First-principles data

a-SiO2 (4.1 OH/nm²), band of the antisymmetric C-H stretch of CH3 bonded to N (mixed with the antisymmetric C-H stretch of CH3 bonded to Si; the higher in wavenumber of 2 such; 2 modes per cell) at the reacting site after the step O-H* + SiMe3(NMe2) → O-SiMe2(NMe2)* + CH4, 1.5 nm² cell by r²SCAN+rVV10 (remark: one small patch, and a learned potential made the glass; the product may have lower forms) -> bond length averaged over the stretching bonds 1.091 angstrom
sinoite (disilicon dinitride oxide), Si monovacancy next to a F-for-O substitution, charge -2, spin 1/2, about C1 symmetry, nucleus: F with 1 Si at 1.58 Å, part of the defect, 3.0 Å from the atom with the most spin by r²SCAN on HSE06 geometries (remark: in a test radical the isotropic part was over 25% off the all-electron value) -> isotropic ¹⁹F hyperfine coupling constant -8.58 MHz, anisotropic ¹⁹F hyperfine constant b (A∥ = a + 2b) 3.29 MHz
clean TiN (100) facet, reaction Ru(EtCp)2 → C14H17Ru* + H* (by C-H scission, on the surface's metal atoms; Ru(EtCp)2 = bis(ethylcyclopentadienyl)ruthenium) at a full inhibitor layer of acetylacetone (enol) (bound by Hacac → C5H7O2* + ½ H2; 3.4 per nm²), less one molecule per cell,, 1.78 nm² cell by r²SCAN+rVV10 (remark: not checked against measurements; its electronic state is in doubt) -> apparent barrier (transition state vs. separated reactants) 1.33 eV, activation barrier relative to the adsorbed state 1.95 eV, shift of the transition-state energy by the inhibitor, inhibited less uninhibited surface, each at its best site 1.00 eV
the aqueous oxidation of the Si-H bond of SiH-H on an edge of a ten-atom cage cut from silicon and capped with H, as on a (100) face (a cluster model of silicon) by HO2⁻, 3 further explicit waters, etchant at 1 mol/L, multistep oxidation by ωB97M-V/SMD//B3LYP-D4 (remark: this method missed its lab check; the change with temperature is unreliable; probably too high, as this functional overestimates saddles with a long O-O bond) -> Δ‡G at 80 °C (greatest increase from the reactants or any preceding local minimum) 86.9 kJ mol⁻¹, log10 of the pseudo-first-order Eyring rate constant per bond in s⁻¹ at 80 °C and 1 mol/L etchant 0.0
diamond cubic Si in Fd-3m, interstitial Si, in its lowest form at each charge by HSE06 -> defect level E(+2/0) − E_v, hydrostatic strain with ΔV/V₀ = -1.5% 0.635 eV, defect level E(+2/0) − E_v, hydrostatic strain with ΔV/V₀ = +1.5% 0.635 eV, charge transition level ε(+2/0) relative to the VBM at -2% biaxial strain in the (001) plane, most favorable defect orientation 0.519 eV, charge transition level ε(+2/0) relative to the VBM at +2% biaxial strain in the (001) plane, most favorable defect orientation 0.436 eV, Fermi level above E_V at which the stable charge state changes between +2 and 0, for the lowest-energy defect orientation at -1% strain under uniaxial stress along [110] 0.539 eV, Fermi level above E_V at which the stable charge state changes between +2 and 0, for the lowest-energy defect orientation at +1% strain under uniaxial stress along [110] 0.561 eV
clean Mo(110) surface, reaction Mo(MeCp)(CO)2(NO) → O* + C8H7MoNO2* (Mo(MeCp)(CO)2(NO) = dicarbonyl(methylcyclopentadienyl)(nitrosyl)molybdenum) at a full inhibitor layer of butanethiol (bound by BuSH → C4H9S* + ½ H2; 5.9 per nm²), less one molecule per cell,, 1.54 nm² cell, gas at 10 Pa by transition-state theory on optB88-vdW//r²SCAN+rVV10 (remark: not checked against measurements; from a constrained structure, not a true saddle; the inhibitors move aside, over an unknown barrier; the rate leaves out the wait in a deeper state, so may be far too fast; the top may be a constrained point on the way into the layer; with estimated vibrations) -> log10 of the net rate per site in s⁻¹ at 150 °C, ignoring competing reactions -9.9, log10 of the net rate per site in s⁻¹ at 250 °C, ignoring competing reactions -8.4, log10 of the net rate per site in s⁻¹ at 350 °C, ignoring competing reactions -7.3
glassy Ga2O3, O atom (bonded to 3 Ga at 1.90 to 2.01 Å), defect-free, quenched sample 3 by HSE06 on r²SCAN geometries (remark: such values missed their lab check; a learned potential made the glass) -> ¹⁷O quadrupole coupling constant (C_Q) 7.22 MHz
S(ads) on the (Co,Si)-terminated (100) face of CoSi, 1.3 S atoms/nm², most stable site by rev-vdW-DF2 -> S z-coordinate relative to the top atoms of the clean slab (positive towards vacuum) 1.38 angstrom, closest sulfur–silicon contact distance 2.15 angstrom, closest sulfur–cobalt contact distance 2.18 angstrom, net charge on sulfur (Bader partitioning) -0.81 e
gaseous PCl2Br⁻, doublet, anion of: bromodichlorophosphine by ωB97X-D3(BJ) -> harm. freq. (mode 1/6, ascending) 27 cm^-1, harm. freq. (mode 2/6, ascending) 112 cm^-1, harm. freq. (mode 3/6, ascending) 139 cm^-1, harm. freq. (mode 4/6, ascending) 204 cm^-1, harm. freq. (mode 5/6, ascending) 271 cm^-1, harm. freq. (mode 6/6, ascending) 507 cm^-1
the aqueous conversion of [Hf(SO4)(H2O)7]²⁺ (square antiprismatic, singlet, ligand bound by 1 sulfuryl O) to [Hf(SO4)(H2O)6]²⁺ (dodecahedral, singlet, ligand bound by 2 sulfuryl O), balanced by liquid water; ligand, in any protonation state: sulfate by ωB97M-V/SMD//B3LYP-D4 with no outer waters (remark: not checked against measurements) -> standard Gibbs energy change at 25 °C -13.7 kJ mol⁻¹
SiH(CH3)3 + CH3OH → Si(CH3)3(OCH3) + H2 (gas-phase protonolysis) by CCSD(T)//ωB97X-D3(BJ) -> H(products) − H(reactants) at 298 K -98.0 kJ mol⁻¹
CsCl-type LiAg in Pm-3m, (111) top surface, current in that plane and perpendicular to [10-1], single crystal with fully diffuse surfaces by r²SCAN + a Boltzmann size-effect model (remark: not checked against measurements; its bulk resistivity comes from a calculation that missed its lab check) -> resistivity at 295 K for a film thickness of 5 nm 20.9 μΩ-cm, resistivity at 295 K for a film thickness of 10 nm 14.2 μΩ-cm, resistivity at 295 K for a film thickness of 20 nm 10.7 μΩ-cm
gas-phase EI fragmentation FeH2 + e⁻ → [FeH]⁺ + H + 2e⁻ by r²SCAN-D4//ωB97X-D3(BJ) (remark: not checked against measurements) -> thermochemical reaction threshold ΔE(0 K) 10.33 eV
intact N2 molecule in the interstitial space of amorphous In–Ga–Zn oxide (In/Ga/Zn = 2/3/1), mean over sites beside voids, Fermi level at the conduction band minimum, against N2 gas by HSE06 (relaxed in HSE06) (remark: a learned potential made the glass; not checked against measurements; without dispersion) -> defect formation energy, q = 0 1.31 eV
glassy InGaZnO4, Ga atom (bonded to 4 O; 3.50 Å from the defect) at an O vacancy holding two H (charge +2; as one H on metal and a hydroxyl; the missing O was bonded to 2 In and 1 Ga; nearest metals Ga at 1.8 Å, In at 2.1 Å, In at 3.0 Å, Ga at 3.7 Å and Ga at 3.7 Å) by r2SCAN (remark: not checked against measurements; a learned potential made the glass; without the cell's charged background, about 0.2 eV higher per unit of positive charge; with the core hole its sign may differ) -> initial-state Ga 1s core-level binding energy shift relative to the Ga average in the defect-free film 0.24 eV, initial-state Ga 1s core-level binding energy shift relative to the same atom in the defect-free structure 0.17 eV
reaction Ru(EtCp)2(g) + 1/3 Si3H8(g) → RuSi(s) + 2 cyclo[C(CHCH3)CHCHCHCH](g) + 7/3 H2(g) by ωB97M-V with measured sublimation enthalpies and rev-vdW-DF2's formation energy of the solid (remark: this method missed its lab check) -> reaction enthalpy at 298 K 1.08 eV
CH2CHCCH2O adsorbed on Ru(10-15) by r²SCAN+rVV10//rev-vdW-DF2 (remark: the same calculation in rev-vdW-DF2 missed its lab check) -> reaction energy to form it from the gases CH4, H2O and H2 2.87 eV
wurtzite GaN in P63mc, Co on Ga's site, charge -1, 3 unpaired electrons, no free-carrier scattering, 1e20 defects/cm³ by r²SCAN + T-matrix and Boltzmann transport (remark: this method missed its lab check on dopants that give free carriers; the defect's scattering is probably a little low; leaves out scattering by the defect's spin or reorientation) -> average phonon-defect scattering rate at 1 THz due to force-constant changes only 0.023 ns⁻¹, average phonon-defect scattering rate at 1.5 THz due to force-constant changes only 0.12 ns⁻¹, average phonon-defect scattering rate at 2 THz due to force-constant changes only 0.37 ns⁻¹, average phonon-defect scattering rate at 3 THz due to force-constant changes only 2.3 ns⁻¹, average phonon-defect scattering rate at 4 THz due to force-constant changes only 18 ns⁻¹, average phonon-defect scattering rate at 6 THz due to force-constant changes only 29 ns⁻¹
ruthenium aluminide in #221, He bound to the Ru vacancy, He next to 8 Al and 6 Ru by RPBE on rescaled r²SCAN geometries (remark: not checked against measurements) -> interstitial He–vacancy binding energy without zero-point correction (positive = attractive) 3.12 eV, trapping energy of interstitial helium at the vacancy (positive if trapping is favourable, including r2SCAN zero-point energy) 3.14 eV
amorphous In-Ga-Zn-O (In:Ga:Zn = 3:2:1), Zn atom (bonded to 4 O; 3.73 Å from the defect) at an O vacancy (charge 0; the missing O was bonded to 2 In, 1 Ga and 1 Zn; nearest metals Zn at 1.7 Å, Ga at 1.7 Å, In at 2.6 Å, In at 3.0 Å and In at 3.7 Å) by r2SCAN (remark: such values missed their lab check; a learned potential made the glass) -> zinc-67 quadrupolar coupling C_Q 35.1 MHz, electric-field-gradient (EFG) asymmetry η 0.38
the gas-phase dissociation CClBrI → CClI + Br by B2GP-PLYP-D3(BJ)//ωB97X-D3(BJ) (remark: not checked against measurements) -> bond strength (BDE, 0 K) 2.42 eV
single Pd atom on unsupported pristine single-layer graphene at 6% equibiaxial tensile strain by HSE06+rVV10 on r²SCAN+rVV10 geometries (remark: the same calculation in r2SCAN+rVV10 missed its lab check) -> maximum binding energy over all sites, relative to the free atom (positive = bound) 1.59 eV, transition-state energy for penetration relative to the free atom 4.11 eV
GaMe3 adsorbed on hydroxylated bixbyite In2O3(111), with 3.4 bridging OH per nm², coverage 0.56 per nm², intact by r²SCAN+rVV10 (remark: at best metastable, as a reacted form is lower in r2SCAN+rVV10) -> total Bader charge summed over the adsorbate atoms, net of nuclear charge -0.07 e, vacuum level shift upon adsorption 0.33 eV
ligand redistribution RuCl4(g) + AlH3(g) → RuHCl3(g) + AlH2Cl(g) by ωB97X-D3(BJ) (remark: a ground state's spin is unsure) -> Δ_rS(298 K, 1 bar) 23.2 J/(mol K), zero-point energy correction to the reaction enthalpy 7.5 kJ mol⁻¹